Simulation summary

Task: estimate the hybrid DFT (HSE06) result for SrHg3Ga (I4mm).
Answer: average DOS within approximately ±0.2 eV of the Fermi level 0.372 states/eV per atom

Task: estimate the hybrid DFT (HSE06) result for Ca2MnO3 (Immm, orthorhombic) (on the lattice of Ca2CuO3).
Answer: average DOS within approximately ±0.2 eV of the Fermi level 0.075 states/eV per atom, spin polarization ratio near the Fermi energy 8.82 % and largest local magnetic moment (spin contribution) 3.294 μ_B

Q: What does OFR2 give for SrHg2In2 (I4/mmm)?
A: The average DOS within approximately ±0.2 eV of the Fermi level is 0.365 states/eV per atom.

Task: estimate the r2SCAN+SOC result for TiTa3C2P2 (P3m1, trigonal) (on the lattice of TiV3C2P2).
Answer: average DOS within approximately ±0.2 eV of the Fermi level 0.227 states/eV per atom

Task: estimate the vdW-DF3-opt1 result for WPdPt (Cmcm) (+3.6% biaxial strain in the (100) plane).
Answer: average DOS within approximately ±0.2 eV of the Fermi level 0.662 states/eV per atom

Q: What does DFT-LDA give for ZrTiC2 (P-3m1, trigonal)?
A: The average DOS within approximately ±0.2 eV of the Fermi level is 0.154 states/eV per atom.

Q: What does WC give for Li2CdIn (F-43m, cubic)?
A: The average DOS within approximately ±0.2 eV of the Fermi level is 0.261 states/eV per atom and the average Fermi velocity is 10.73 10⁵ m/s.

Q: What does DFT (PBEsol) give for Pt5Mg (P4/mmm)?
A: The average DOS within approximately ±0.2 eV of the Fermi level is 1.226 states/eV per atom, the G_VRH is 73.82 GPa, the isotropic Young's modulus in the Voigt–Reuss–Hill (VRH) scheme is 199.7 GPa, the elastic constant C11 is 376.1 GPa, the elastic constant C12 is 121.0 GPa and the elastic constant C13 is 184.0 GPa.